We ran Tersoff (force field) on Si7C (P3m1, #156) (+0.8% uniaxial strain along [11-20]) and found that its energy relative to the unstrained structure is 0.444 meV atom⁻¹ and its stress along the uniaxial loading direction (positive for tension) is 1.017 GPa.